Simulation summary

With r²SCAN+rVV10, we obtain for orthorhombic Ba$_{11}$InAs$_{9}$ (Iba2) a mean Bader basin volume (Ba) of 29.1 Å³, a mean Bader basin volume (In) of 23.9 Å³ and a mean Bader basin volume (As) of 40.2 Å³.
With r²SCAN+rVV10, we obtain for trigonal MgCdTe$_{2}$ (P3m1) a mean Bader basin volume (Mg) of 7.7 Å³, a mean Bader basin volume (Cd) of 24.2 Å³ and a mean Bader basin volume (Te) of 52.0 Å³.
Calculations on orthorhombic Sc$_{3}$Au (Pnma) with r2SCAN yield a mean Bader basin volume (Sc) of 14.6 Å³ and a mean Bader basin volume (Au) of 39.7 Å³.
Calculations on Ba2Au3Zn (Fmmm) with r2SCAN yield a mean Bader basin volume (Ba) of 27.2 Å³, a mean Bader basin volume (Au) of 31.3 Å³ and a mean Bader basin volume (Zn) of 20.9 Å³.
Calculations on monoclinic Ra$_{3}$U$_{4}$O$_{12}$ (C2/m) with r²SCAN+U yield a mean Bader basin volume (Ra) of 26.8 Å³, a mean Bader basin volume (U) of 16.4 Å³ and a mean Bader basin volume (O) of 15.8 Å³.
Calculations on BaNiZn3 (Pm-3m) with r2SCAN yield a mean Bader basin volume (Ba) of 26.5 Å³, a mean Bader basin volume (Ni) of 16.8 Å³ and a mean Bader basin volume (Zn) of 20.7 Å³.
Calculations on LiMnP (P4/nmm) with r2SCAN yield a mean Bader basin volume (Li) of 3.9 Å³, a mean Bader basin volume (Mn) of 12.6 Å³ and a mean Bader basin volume (P) of 30.9 Å³.
With r2SCAN, we obtain for trigonal Ta$_{5}$Mo$_{4}$ (P$\bar{3}$m1) a mean Bader basin volume (Ta) of 16.0 Å³ and a mean Bader basin volume (Mo) of 17.8 Å³.